Simulation summary

PBE run on (100) monoclinic W2MoSi6 surface (space group C2/m, No. 12), 15.7 Å film finished: computed bandgap energy = 0.00 eV
PBEsol run on (001) monoclinic CuAl5 surface (space group P2/m, No. 10), 20.0 Å film (remark: doubtful: it includes the strain energy of another functional's geometry) finished: surface energy = 0.91 J/m²
MACE-MPA-0 (machine-learned potential) run on CsRbH4P2O8 (space group Pm) (remark: doubtful: the cell and its end members may not have kept one structure) finished: energy relative to the composition-weighted average of RbH2PO4 and CsH2PO4 in their P21/m forms = 1.705 meV per atom
PBEsol run on VO2, (100) slab, about 11 Å thick, with Se for the outermost O finished: DOS within ~0.2 eV of E_F = 0.466 states/eV per atom, degree of spin polarisation around E_F = 82.07 %, largest local spin magnetic moment μ_spin = 0.945 μ_B
PBE run on PdNiGe2 (space group Pmn21), (100) surface, 3.5 Å film (remark: doubtful: it includes the strain energy of another functional's geometry) finished: surface energy = 0.97 J/m²
LDA run on (100) monoclinic Pd2Ni5 surface (space group C2/m, No. 12), 4.2 Å film finished: average nearest-neighbor distance = 2.367 Å, extent of the slab's atomic coordinates along the surface normal = 3.150 Å, shortest nearest-neighbor distance = 2.297 Å
SevenNet-l3i5 (machine-learned potential) run on rhombohedral ordered AlIn0.5Ga0.5O3 (space group R3, No. 146) finished: elastic stiffness coefficient c44 = 87.28 GPa, frequency of the highest optical mode at Γ in the computed cell = 681.1 cm^-1, energy relative to the composition-weighted average of In3GaO6 and Al3GaO6 in their R3 forms = 37.70 meV per atom, Poisson's ratio (Hill) = 0.282, longitudinal sound speed in the polycrystalline material = 7.644 km/s, aggregate shear-wave velocity V_S = 4.214 km/s
MACE-MPA-0 (machine-learned potential) run on (010) monoclinic Li2FeCoO4 surface (space group C2/m, No. 12), 4.2 Å film finished: surface energy = 1.37 J/m²
WC run on hexagonal YNiAl (space group P-62m, No. 189) finished: DOS within ~0.4 eV of E_F = 0.722 states/eV per atom
PBE run on (11-20) rhombohedral Sb surface (space group R-3m, No. 166), 8.8 Å film (remark: doubtful) finished: DOS within ~0.2 eV of E_F = 0.211 states/eV per atom
PBE run on rhombohedral ordered Zr0.5Ti0.5C (space group R-3m, No. 166), neutral titanium antisite on the zirconium site, 28-atom cell finished: DOS within ~0.4 eV of E_F = 0.172 states/eV per atom
LDA run on monoclinic ordered Ga0.5Al0.5As0.5Sb0.5 (space group Cm, No. 8), cadmium substituting for gallium (next to 2 As and 2 Sb), 1 in 8 (remark: doubtful: it includes the strain energy of another functional's geometry) finished: substitution energy E_sub = 0.71 eV
PBE run on hexagonal MgYTl (space group P-62m, No. 189) (remark: doubtful) finished: DOS within ~0.2 eV of E_F = 0.200 states/eV per atom
PBEsol run on (110) cubic MnZn surface (space group Pm-3m, No. 221), 12.5 Å film finished: magnetization M = 1.54 μB per atom
MACE-MPA-0 (machine-learned potential) run on tetragonal IrO2 (space group P42/mnm, No. 136), neutral oxygen self-interstitial, 24-atom cell, O-rich finished: E_f = 2.66 eV
r²SCAN run on hexagonal TiNbInC (space group P-6m2, No. 187) finished: DOS within ~0.4 eV of E_F = 0.369 states/eV per atom
PET-OMat-S (machine-learned potential) run on cubic RuRhAgAl (space group F-43m, No. 216) finished: frequency of the lowest Γ-point optical mode (negative values denote imaginary frequencies) = 127.9 cm^-1
HSE06@PBE run on Rb2PtC2 (space group P-3m1) finished: computed bandgap energy = 1.88 eV
PET-OMat-S (machine-learned potential) run on orthorhombic BaTiTe2H2 (space group Pmm2, No. 25), neutral vacant tellurium site (10-fold site), under +0.75% of biaxial strain in the (100) plane (on the ordered crystal's own axes), 24-atom cell, from the pure elements finished: E_f = 1.31 eV
HSE06 run on (11-20) rhombohedral B2NP surface (space group R3m, No. 160), 5.8 Å film finished: computed bandgap energy = 2.03 eV
PBE run on (11-20) trigonal ordered Mg0.5Zn0.5O surface (space group P3m1, No. 156), 6.6 Å film finished: average nearest-neighbor distance = 1.928 Å, extent of the slab's atomic coordinates along the surface normal = 5.036 Å, shortest nearest-neighbor distance = 1.888 Å
r²SCAN run on orthorhombic MgZn2O3 (space group Pmm2, No. 25) finished: a-axis lattice constant = 3.232 Å, cell parameter along the b axis = 9.681 Å, unit-cell parameter c = 4.526 Å
LDA run on YN, (001) slab, about 15 Å thick, with La for the outermost Y finished: CBM depth below vacuum = 2.24 eV
PBEsol run on LiScS2 (space group P-6m2), (11-20) surface, 17.4 Å film finished: ionization energy = 5.03 eV
LDA run on (111) Cu3Au-type TiZn3 surface, 8.9 Å film finished: work function Φ = 4.36 eV
PBEsol run on monoclinic ordered AgAsS1.5TeSe0.5 (space group Cm, No. 8) finished: calculated density = 5.685 g/cm3, average nearest-neighbor distance = 2.384 Å, a-axis lattice constant = 11.22 Å, cell parameter along the b axis = 7.439 Å, unit-cell parameter c = 6.303 Å, ∠(a, c) of the conventional cell = 117.9 deg
revTPSS run on trigonal ordered In0.5Ga0.5As0.5Sb0.5 (space group P3m1, No. 156) finished: DOS within ~0.4 eV of E_F = 0.071 states/eV per atom
PBEsol+D3(BJ) run on AuAlGa (space group F-43m), (110) surface, 6.4 Å film finished: DOS within ~0.2 eV of E_F = 0.380 states/eV per atom
r²SCAN run on LiRuF6 (space group R-3), Ir substituting for Ru, 1 in 4 finished: total magnetization of the cell = 11 μ_B, largest local spin magnetic moment μ_spin = 2.213 μ_B
PBEsol run on (11-20) rhombohedral NaSn2As2 surface (space group R-3m, No. 166), 4.1 Å film finished: work function Φ = 4.28 eV
PBE run on trigonal Ti8AlVC3N3 (space group P3m1, No. 156) finished: atomic volume = 11.6 A^3/atom
PBE run on tetragonal Co3O4 (space group I41/amd, No. 141), indium substituting for cobalt (4-fold site), 1 in 12 (remark: doubtful: the cells may be in different spin or electronic states, so their differences needn't come from the stated change) finished: total magnetization of the cell = 8.012 μ_B, largest local spin magnetic moment μ_spin = 2.314 μ_B